Calculated properties

PBEsol ΔSCF on r2SCAN+rVV10 geometries predicts that a surface In atom (bonded to 5 O, and to S of the adsorbate; 1.6 Å below the adsorbate-free surface's top heavy atom) beside reacted EtSH (split into C2H5S (on In) and H (on O)) on hydroxylated bixbyite In2O3(111), with 3.4 bridging OH per nm² (coverage 0.56 per nm²) (remark: its lab check passed, but had no case like this; other products may be lower) has an In 3d5/2 binding energy shift relative to the substrate peak of 0.36 eV.